Computed values

Calculations on barium carbonate (space group R3m) with r2SCAN meta-GGA yield a centre of the most intense infrared absorption band of 1412 1/cm, an IR intensity of the most intense mode of 2855 km/mol, a total IR intensity of 3506 km/mol and a highest longitudinal-optic (LO) polar mode frequency of 1525 1/cm.